DFT results

GGA-PBE run on MoReS3Te [P3m1] (remark: doubtful: it includes the strain energy of another functional's geometry) finished: formation energy per atom = -0.4 eV atom⁻¹
DFT-LDA run on W3Ni2 [P4/mmm] (remark: doubtful: it includes the strain energy of another functional's geometry) finished: formation energy per atom = 0.1 eV atom⁻¹
GGA-PBE run on CoPd3Si8 [Cmmm] finished: formation energy per atom = -0.3 eV atom⁻¹
PW91 run on ScTiO3 [R-3c] (remark: doubtful: it includes the strain energy of another functional's geometry) finished: formation energy per atom = -3.2 eV atom⁻¹
GGA-PBE run on ordered Rb0.5K0.5LaS2 [C2/m] finished: formation energy per atom = -1.9 eV atom⁻¹
PBE+U run on Gd2Ir12Sb7 [P-6] finished: formation energy per atom = -0.1 eV atom⁻¹
GGA-PBE run on HfTaO4 [Cmmm] finished: formation energy per atom = -3.0 eV atom⁻¹
PET-OMat-S (machine-learned potential) run on linnaeite (Co3S4) finished: formation energy per atom = -0.4 eV atom⁻¹ [experiment: formation enthalpy -359 kJ/mol (cubic, 298 K)]
GGA-PBEsol run on ordered ZnS0.6Se0.2Te0.2 [Imm2] finished: formation energy per atom = -0.7 eV atom⁻¹
MACE-MPA-0 (machine-learned potential) run on TiMoRu3Ir3 [P4mm] finished: formation energy per atom = -0.3 eV atom⁻¹
GGA-PBE run on ordered CoNiSi3.5Ge0.5 [Fmm2] finished: formation energy per atom = -0.4 eV atom⁻¹
GGA-PBEsol run on Pb2TiSnO6 [P4/mmm] finished: formation energy per atom = -1.9 eV atom⁻¹
GGA-PBE run on TiNbGeSi3 [C2] (remark: doubtful: it includes the strain energy of another functional's geometry) finished: formation energy per atom = -0.5 eV atom⁻¹
PET-OMat-S+D3(BJ) (machine-learned potential) run on Y3Sc2InN6 [P2/m] finished: formation energy per atom = -1.6 eV atom⁻¹
DFT-LDA run on ScInAlN3 [C2/m] finished: formation energy per atom = -1.2 eV atom⁻¹
GGA-PBE run on PbZrO3 [Pnma] finished: formation energy per atom = -2.5 eV atom⁻¹
GGA-PBEsol run on LiInTe2 [P3m1] finished: formation energy per atom = -0.5 eV atom⁻¹
SevenNet-0 (machine-learned potential) run on TaMoN2 [R-3m] (remark: doubtful: it relaxed to a cell whose proportions differ from the given one's by over 8%) finished: formation energy per atom = -0.6 eV atom⁻¹
GGA-PBE run on HfWCSi [R3m] (remark: doubtful: it includes the strain energy of another functional's geometry) finished: formation energy per atom = -0.3 eV atom⁻¹
DFT-LDA run on PbCdH4 [P4/mmm] finished: formation energy per atom = 0.4 eV atom⁻¹
PET-OMat-S (machine-learned potential) run on GeSe [P63/mmc] (remark: doubtful: it includes the strain energy of another functional's geometry) finished: formation energy per atom = -0.2 eV atom⁻¹ [experiment: GeSe (Pnma): formation enthalpy -50.3 kJ/mol (298.15 K, fluorine combustion calorimetry)]
DFT-LDA run on In6P5As [C222] (remark: doubtful: it includes the strain energy of another functional's geometry) finished: formation energy per atom = -0.2 eV atom⁻¹
GGA-PBE run on Ti3NiPd2Ge3 [Amm2] finished: formation energy per atom = -0.7 eV atom⁻¹
PET-OMAD-S (machine-learned potential) run on Hf2ZrSe6, sheet finished: formation energy per atom = -1.3 eV atom⁻¹
rev-vdW-DF2 run on Ga2AlBN4 [P-6m2] finished: formation energy per atom = -0.2 eV atom⁻¹
GGA-PBE run on Al6N5P [P3m1] (remark: doubtful: it includes the strain energy of another functional's geometry) finished: formation energy per atom = -1.1 eV atom⁻¹
SevenNet-l3i5 (machine-learned potential) run on NbAsO5 [Cc] finished: formation energy per atom = -1.7 eV atom⁻¹
r2SCAN+rVV10 run on HfZrN2 [P4/mmm] finished: formation energy per atom = -2.1 eV atom⁻¹
PET-OMAD-S (machine-learned potential) run on Ga2AlAs3 [Cm] finished: formation energy per atom = -0.3 eV atom⁻¹
rSCAN run on NbNi9Ga2 [P4/mmm] (remark: doubtful: it includes the strain energy of another functional's geometry) finished: formation energy per atom = -0.3 eV atom⁻¹
GGA-PBE run on CoNi2AgAl4 [Pmmm] finished: formation energy per atom = -0.4 eV atom⁻¹
revPBE run on BiTaSe4 [Cmmm] (remark: doubtful: it includes the strain energy of another functional's geometry) finished: formation energy per atom = -0.3 eV atom⁻¹